## ZnTe in F-43m, Cl on Te's site next to N on Te's site
r2SCAN meta-GGA results
remark: the host may rearrange around Cl_Te–N_Te(-2)
ε(0/2−) − E_v: 1.70 eV